Simulation summary

r2SCAN predicts that rock-salt InSe in Fm-3m has a net moment of 0.00 μB per atom.
a fit to the RPA's screening (on r²SCAN's bands) gives Tl2BaF4 in I4/mmm an inverse range of the screening of 1.25 Å⁻¹.
r2SCAN predicts that nitrogen substituting for oxygen (N$_{O}$) in K$_{2}$Pb$_{2}$O$_{3}$ in I2$_{1}$3 has a room-temperature width of the acceptor's emission band of 0.39 eV and a defect's Huang-Rhys factor of 11.3.
r2SCAN gives La2Pt2Pb in P4/mbm an energy of formation of -1.15 eV per atom.
r2SCAN predicts that the Li$_{2}$BeO$_{2}$(112) surface in I$\bar{4}$2d has a surface energy of 0.92 J/m².
r2SCAN gives Hf$_{4}$CS in P$\bar{6}$m2 a volume of 17.7 Å³ per atom.
r2SCAN predicts that RbLaTiO4 in Pnma has a net moment of 0.00 μB per atom.
VASP (RPBE) predicts that Au/Pd(111) (ε = −1%) has a d-band centre of -3.10 eV, a lowest exchange energy with the second layer of 0.19 eV, an overpotential of oxygen reduction of 0.896 V and a dissolution potential of 1.61 V.
r²SCAN+rVV10 gives Pd$_{3}$ThSe$_{4}$ in Pm$\bar{3}$n an energy of formation of -0.94 eV per atom.
r2SCAN predicts that anatase TiO$_{2}$ has a computed band gap of 2.53 eV. In experiments on it, the band gap is 3.2 eV (anatase, bulk value).
PBEsol against the same mixture relaxed again predicts that InNi4Nd in F-43m (compare: mixture) has an energy in PBEsol above the mixture of its competing phases of -9 meV per atom.
r²SCAN+rVV10 predicts that GaSbO$_{4}$ in Cmmm has a net moment of 0.00 μB per atom.
BEEF-vdW gives Tb$_{5}$Ni$_{2}$In in I4/mcm (remark: 4f moments left out) a net moment of 0.00 μB per atom.
r²SCAN+rVV10 gives Cs$_{3}$Ho$_{2}$Cl$_{9}$ in R$\bar{3}$c a density of 4.02 g/cm³ and an energy above competing phases of -7 meV/atom.
r2SCAN predicts that Li$_{3}$Ba$_{4}$SiP$_{2}$ in Pm has a density of 3.42 g/cm³ and a cohesive energy of 3.21 eV/atom.
r²SCAN+rVV10 gives TaS2I2 in P-1 a density of 5.77 g/cm³, an energy above competing phases of 25 meV/atom and a cohesive energy of 4.18 eV/atom.